[r2SCAN ΔSCF] amorphous InGaZnO4 of low density (5.24 g/cm³), O atom (neighbours Ga at 1.78 Å (which has 4 O), Ga at 1.88 Å (5 O), Zn at 2.01 Å (4 O); 2.55 Å from the defect) at an O vacancy holding one H (charge -1; as H on metal; the missing O was bonded to 1 Ga and 2 Zn; nearest metals Zn at 1.6 Å, Ga at 1.7 Å, Zn at 2.1 Å, Zn at 2.8 Å and Zn at 3.7 Å) (remark: not checked against measurements; a learned potential made the glass; it may ionize in a larger cell; metals trap two of the electrons, and in HSE06 such forms are almost never as stable as charge +1; without the cell's charged background, about 0.2 eV higher per unit of positive charge): ΔBE(O 1s) relative to the O mean in the defect-free film = -0.88 eV